PBEsol+DMFT run on CaCo2Sn2 (space group I4/mmm), (100) surface, 6.3 Å film finished: largest long-lived d-shell local moment in the paramagnetic state = 0.995 Bohr magnetons, maximum short-time (τ = 0) d-shell moment = 1.644 Bohr magnetons, quasiparticle mass enhancement 1/Z = 2.367
PBEsol+DMFT run on Hf4Zr4Ir4CoNi3 (space group P-43m) finished: largest long-lived d-shell local moment in the paramagnetic state = 0.701 Bohr magnetons, maximum short-time (τ = 0) d-shell moment = 1.509 Bohr magnetons, quasiparticle mass enhancement 1/Z = 1.274
PBEsol+DMFT run on Co2Pd2Ni (space group R3m) finished: largest long-lived d-shell local moment in the paramagnetic state = 1.303 Bohr magnetons, maximum short-time (τ = 0) d-shell moment = 1.820 Bohr magnetons, quasiparticle mass enhancement 1/Z = 2.718
PBEsol+DMFT run on CrWCN (space group P3m1) finished: largest long-lived d-shell local moment in the paramagnetic state = 0.361 Bohr magnetons, maximum short-time (τ = 0) d-shell moment = 1.956 Bohr magnetons
PBEsol+DMFT run on Ti₂NiAl (space group P4/mmm), neutral Ni vacancy defect (v(Ni)), 32-site supercell finished: largest long-lived d-shell local moment in the paramagnetic state = 0.276 Bohr magnetons, maximum short-time (τ = 0) d-shell moment = 1.677 Bohr magnetons
PBEsol+DMFT run on Hf₂CrN₃ (space group P3̄m1), Mn atom occupying a Cr lattice site (Mn(Cr)), sublattice concentration 1/8 finished: largest long-lived d-shell local moment in the paramagnetic state = 4.532 Bohr magnetons, maximum short-time (τ = 0) d-shell moment = 4.587 Bohr magnetons
PBEsol+DMFT run on Mg2MnO3 (space group C2/m), In substituting for Mg, 1 in 8 finished: largest long-lived d-shell local moment in the paramagnetic state = 4.860 Bohr magnetons, maximum short-time (τ = 0) d-shell moment = 4.874 Bohr magnetons
PBEsol+DMFT run on V₆WGe (space group Pm3̄) finished: largest long-lived d-shell local moment in the paramagnetic state = 0.161 Bohr magnetons, maximum short-time (τ = 0) d-shell moment = 1.872 Bohr magnetons
PBEsol+DMFT run on SrMnF₆ (space group R3̄m) finished: largest long-lived d-shell local moment in the paramagnetic state = 2.943 Bohr magnetons, maximum short-time (τ = 0) d-shell moment = 3.095 Bohr magnetons
PBEsol+DMFT run on Mo₃VSeTe₇ (space group P3m1) finished: largest long-lived d-shell local moment in the paramagnetic state = 0.797 Bohr magnetons, maximum short-time (τ = 0) d-shell moment = 2.024 Bohr magnetons
PBEsol+DMFT run on tetragonal WO₃ (space group P4/ncc), Rh atom occupying a W lattice site (Rh(W)), dopant: Rh, 25% finished: largest long-lived d-shell local moment in the paramagnetic state = 0.988 Bohr magnetons, maximum short-time (τ = 0) d-shell moment = 1.728 Bohr magnetons
PBEsol+DMFT run on Ta₂MoSi₂C₅ (space group P3m1) finished: largest long-lived d-shell local moment in the paramagnetic state = 0.230 Bohr magnetons, maximum short-time (τ = 0) d-shell moment = 1.751 Bohr magnetons
PBEsol+DMFT run on Sr₂GdRuO₆ (space group P2₁/c), neutral Sr on the Ru site (Sr(Ru)), 40-site supercell (remark: not the ground state) finished: largest long-lived d-shell local moment in the paramagnetic state = 2.241 Bohr magnetons, maximum short-time (τ = 0) d-shell moment = 2.584 Bohr magnetons
PBEsol+DMFT run on Heusler TiFe₂Al, neutral Al on the Fe site (Al(Fe)), 32-site supercell finished: largest long-lived d-shell local moment in the paramagnetic state = 0.392 Bohr magnetons, maximum short-time (τ = 0) d-shell moment = 1.700 Bohr magnetons
PBEsol+DMFT run on NiTa2O6 (space group P42/mnm), Ag substituting for Ta, 1 in 8 finished: largest long-lived d-shell local moment in the paramagnetic state = 1.839 Bohr magnetons, maximum short-time (τ = 0) d-shell moment = 1.885 Bohr magnetons
PBEsol+DMFT run on RbTiSe₂, film, in (001) orientation,, film thickness ~8 Å, plane indexed on the ordered lattice, S replacing the outermost Se atoms finished: largest long-lived d-shell local moment in the paramagnetic state = 0.985 Bohr magnetons, maximum short-time (τ = 0) d-shell moment = 1.648 Bohr magnetons
PBEsol+DMFT run on fcc Fe (space group Fm3̄m), substitutional Ge impurity (Ge(Fe)), sublattice concentration 1/27 finished: largest long-lived d-shell local moment in the paramagnetic state = 1.664 Bohr magnetons, maximum short-time (τ = 0) d-shell moment = 2.362 Bohr magnetons
PBEsol+DMFT run on MnIr₄Ga₃ (space group I4/mmm), Mg atom occupying a Mn lattice site (Mg(Mn)), sublattice concentration 1/4 finished: largest long-lived d-shell local moment in the paramagnetic state = 3.848 Bohr magnetons, maximum short-time (τ = 0) d-shell moment = 3.967 Bohr magnetons
PBEsol+DMFT run on VPdAg (space group C2/c) finished: largest long-lived d-shell local moment in the paramagnetic state = 1.152 Bohr magnetons, maximum short-time (τ = 0) d-shell moment = 2.333 Bohr magnetons, quasiparticle mass enhancement 1/Z = 1.995
PBEsol+DMFT run on CoSn₂ (space group I4/mcm) finished: largest long-lived d-shell local moment in the paramagnetic state = 0.180 Bohr magnetons, maximum short-time (τ = 0) d-shell moment = 1.393 Bohr magnetons, quasiparticle mass enhancement 1/Z = 1.364
PBEsol+DMFT run on L11 PtCu (space group R3̄m), Cr atom occupying a Cu lattice site (Cr(Cu)), sublattice concentration 1/16 finished: largest long-lived d-shell local moment in the paramagnetic state = 4.022 Bohr magnetons, maximum short-time (τ = 0) d-shell moment = 4.155 Bohr magnetons
PBEsol+DMFT run on A15 V₃Sb finished: largest long-lived d-shell local moment in the paramagnetic state = 0.180 Bohr magnetons, maximum short-time (τ = 0) d-shell moment = 1.907 Bohr magnetons
PBEsol+DMFT run on PtPd₂In (space group P4/mmm), neutral In on the Pt site (In(Pt)), 32-site supercell finished: largest long-lived d-shell local moment in the paramagnetic state = 0.030 Bohr magnetons, maximum short-time (τ = 0) d-shell moment = 0.712 Bohr magnetons
PBEsol+DMFT run on Ni2AsSe2 (space group P63/mmc) finished: largest long-lived d-shell local moment in the paramagnetic state = 0.070 Bohr magnetons, maximum short-time (τ = 0) d-shell moment = 1.042 Bohr magnetons, quasiparticle mass enhancement 1/Z = 1.177